Simulation summary

crystal; symmetry; system; measured; theory; remark; work function Φ [eV]
Zr2Hf3N5 (010); Immm; 9.0 Å film; -; r2SCAN; -; 2.1
bct Sn (100); I4/mmm; 10.9 Å film; Sn (I41/amd): work function = 4.4 eV ((100) face); PBE; -; 4.0
Ni2Al5; C2/m; (100) surface, 4.4 Å film; -; r2SCAN; -; 4.4
beta-tin Si (110); -; 6.7 Å film; Si (Fd-3m): work function = 4.7 eV (single crystal, (110) face, clean reconstructed surface); PBEsol; -; 4.9
ZnIr2Si2 (0001); P-3m1; 16.5 Å film; -; PBE; -; 5.1
MnS2 (001); Pa-3; 5.5 Å film; -; PBE; -; 4.6
lautite (CuAsS); -; (001) surface, 5.4 Å film; -; PBE+D4; -; 4.6
NbP (110); I4_1md; 5.9 Å film; -; WC; -; 3.9
TiSi (100); Cmmm; 3.6 Å film; -; r2SCAN+rVV10; -; 3.8
NiCoTiSi2 (100); I-4m2; 7.1 Å film; -; LDA; -; 4.6
trigonal Te (0001); -; 14.0 Å film; Te (A8, P3121): work function = 4.76 eV (photoelectric); PBEsol; -; 4.7
Au (001); Fm-3m; 6.1 Å film; work function = 5.47 eV (fcc, single crystal, (001) face); PBE; -; 5.2
ThPd2Si2; I4/mmm; (100) surface, 6.3 Å film; -; LDA; -; 4.3
SnO; -; indium-for-tin substitution (In_Sn) in a sheet, 12.5% In; -; r2SCAN; -; 4.9
L12 MnNi3; Pm-3m; (111) surface, 8.2 Å film; -; PBE; -; 4.8
NiCoHfSi2 (010); C2/m; 5.5 Å film; -; PBEsol; -; 4.7
WTaGe2Si2 (100); C2/m; 4.1 Å film; -; r2SCAN; -; 4.5
NbH; -; slab cut parallel to the (001) plane, about 8 Å thick, with Br for the outermost H; -; revPBE; -; 3.6
RuTiO4 (010); Cmmm; 13.3 Å film; -; r2SCAN; doubtful; 6.1
Mo5W2 (001); C2/m; 10.5 Å film; -; r2SCAN+SOC; -; 3.8
TiMo2; Fmmm; (010) surface, 6.9 Å film; -; r2SCAN; -; 4.7
HfTi2N3; I4/mmm; (110) surface, 4.3 Å film; -; PBEsol; -; 2.5
Ta2ZrC3 (11-20); P-3m1; 9.6 Å film; -; PBEsol; -; 3.8
TaWO4; Cmmm; (100) surface, 3.5 Å film; -; PBE; -; 6.0